First-principles data

When the reaction HCOOH → CH2O2(CH3)* (in which the surface's Si-C bond parts, with what it took from the surface in brackets) on methylated amorphous SiO2 with 2.8 × 10¹⁴ Si-CH3/cm² and 1.4 × 10¹⁴ OH/cm² (SiOCH model) (1.45 nm² slab cell, gas phase at 10 Pa) is calculated with transition-state theory on r2SCAN+rVV10 (remark: this method missed its lab check on sticking probabilities; one patch of a glass that a learned potential made; the slab may have a lower form; with estimated vibrations), the log10 of the frequency factor for reaction of the adsorbed molecule in s⁻¹ at 250 °C is 11.4 and the base-10 logarithm of the unimolecular rate constant from the adsorbed state in s⁻¹ at 250 °C is -18.3. When the reaction Mo(cht)(CO)2* + H2 → MoH(CO)2(cht·H)* on amorphous Al2O3 with 7.2 OH per nm², carrying the product of Mo(cht)(CO)3 → Mo(cht)(CO)2* + CO (1.11 nm² cell, gas at 10 Pa) is calculated with transition-state theory on r2SCAN+rVV10 (remark: not checked against measurements; a higher saddle may lie on the way; one patch of a glass that a learned potential made; the slab has a lower form; with estimated vibrations), the log10 of the frequency factor for reaction of the adsorbed molecule in s⁻¹ at 250 °C is 12.1 and the base-10 logarithm of the unimolecular rate constant from the adsorbed state in s⁻¹ at 250 °C is 0.5. When the reaction [C2F3O2]* + HfCp(NMe2)3 → NMe2* + [C2F3O2]Hf(C5H5)(NMe2)2 (HfCp(NMe2)3 = (cyclopentadienyl)tris(dimethylamido)hafnium) at a full inhibitor layer of CF3COOH (bound by CF3COOH + NH2* → C2O2F3* + NH3; 3.4 per nm²) on non-crystalline Si3N4 with 4.3 surface NH2 and 4.3 surface NH per square nanometer (1.16 nm² slab cell, gas phase at 10 Pa) is calculated with transition-state theory on r2SCAN+rVV10 (remark: not checked against measurements; a higher saddle may lie on the way; its edge-sharing tetrahedra may be unusually reactive; one patch of a glass that a learned potential made; the slab has a lower form; with estimated vibrations), the log10 of the frequency factor for reaction of the adsorbed molecule in s⁻¹ at 250 °C is 11.0 and the base-10 logarithm of the unimolecular rate constant from the adsorbed state in s⁻¹ at 250 °C is -17.1. We ran transition-state theory on r2SCAN+rVV10 on the reaction SiMe3(NEt2) → SiMe3* + NEt2* (SiMe3(NEt2) = (diethylamino)trimethylsilane) on bare W(110) surface (1.13 nm² slab cell, gas phase at 10 Pa) (remark: this method missed its lab check on sticking probabilities; with estimated vibrations) and found that its log10 of the frequency factor for reaction of the adsorbed molecule in s⁻¹ at 250 °C is 10.6 and its base-10 logarithm of the unimolecular rate constant from the adsorbed state in s⁻¹ at 250 °C is 5.2. When the reaction Mo(PhEt)2 → Mo(PhEt)* + PhEt* (Mo(PhEt)2 = bis(ethylbenzene)molybdenum) at a full inhibitor layer of acetylacetone (enol) (bound by Hacac → C5H7O2* + ½ H2; 3.4 per nm²), less one molecule per cell, on TiN (100), bare (1.78 nm² slab cell, gas phase at 10 Pa) is calculated with transition-state theory on r2SCAN+rVV10 (remark: not checked against measurements; from a constrained structure, not a true saddle; its electronic state is in doubt; with estimated vibrations), the log10 of the frequency factor for reaction of the adsorbed molecule in s⁻¹ at 250 °C is 12.8 and the base-10 logarithm of the unimolecular rate constant from the adsorbed state in s⁻¹ at 250 °C is -38.4. We ran transition-state theory on r2SCAN+rVV10 on the reaction RuCp2 → C10H9Ru* + H* (by C-H scission; RuCp2 = bis(cyclopentadienyl)ruthenium) at a full inhibitor layer of butanal (bound by butanal → C4H7O* + ½ H2; 3.8 per nm²), less one molecule per cell, on bare Ru(0001) (1.57 nm² cell, gas at 10 Pa) (remark: not checked against measurements; the inhibitors move aside, over an unknown barrier; with estimated vibrations) and found that its log10 of the frequency factor for reaction of the adsorbed molecule in s⁻¹ at 250 °C is 12.1, its base-10 logarithm of the unimolecular rate constant from the adsorbed state in s⁻¹ at 250 °C is 12.3, its log10 of the backward rate constant (s⁻¹) at 250 °C is 4.5 and its log10 of the probability of reaction per gas-surface collision at 250 °C is 0.0. We ran transition-state theory on r2SCAN+rVV10 on the reaction [C6H17N2Si]* + HfCl4 → Cl* + [C6H17N2Si]HfCl3* at a full inhibitor layer of bis(dimethylamino)dimethylsilane (bound by SiMe2(NMe2)2 → SiC6H17N2* + ½ H2; 2.0 per nm²) on bare Mo(110) surface (1.54 nm² slab cell, gas phase at 10 Pa) (remark: not checked against measurements; an unconfirmed saddle; with estimated vibrations) and found that its log10 of the frequency factor for reaction of the adsorbed molecule in s⁻¹ at 250 °C is 12.5 and its base-10 logarithm of the unimolecular rate constant from the adsorbed state in s⁻¹ at 250 °C is 5.0. When the reaction HfCp2Cl2 → Hf(C5H5)2Cl* + Cl* (HfCp2Cl2 = dichlorobis(cyclopentadienyl)hafnium) on bare Cu(111) surface (0.88 nm² slab cell, gas phase at 10 Pa) is calculated with transition-state theory on r2SCAN+rVV10 (remark: this method missed its lab check on sticking probabilities), the log10 of the frequency factor for reaction of the adsorbed molecule in s⁻¹ at 250 °C is 12.2 and the base-10 logarithm of the unimolecular rate constant from the adsorbed state in s⁻¹ at 250 °C is 9.5. When the reaction O-H* + Hf(MeCp)2Me2 → O-Hf(MeCp)Me2* + MeCpH (Hf(MeCp)2Me2 = dimethylbis(methylcyclopentadienyl)hafnium) at a full inhibitor layer of (dimethylamino)trimethylsilane (bound by SiMe3(NMe2) + H* → SiC3H9* + C2H7N; 2.5 per nm²) on amorphous HfO2 with 6.7 OH/nm² (1.19 nm² slab cell, gas phase at 10 Pa) is calculated with transition-state theory on r2SCAN+rVV10 (remark: not checked against measurements; from a constrained structure, not a true saddle; one patch of a glass that a learned potential made; with estimated vibrations), the log10 of the frequency factor for reaction of the adsorbed molecule in s⁻¹ at 250 °C is 11.9 and the base-10 logarithm of the unimolecular rate constant from the adsorbed state in s⁻¹ at 250 °C is -24.3.